When non-polar orthorhombic (Pbcn) HfO2 with S on 1.56% of the anion sites (stress-free, Hf32O63S cell) is calculated with PBEsol (remark: not checked against measurements), the calculated band gap (counting any defect levels) is 3.87 eV. We ran PBEsol on Ruddlesden-Popper Sr5Ti4O13 with 1 La and 1 Na substituting for Sr per 2 formula units (lowest arrangement found, stress-free, space group P1) (remark: not checked against measurements; its symmetry isn't settled) and found that its calculated band gap is 1.73 eV.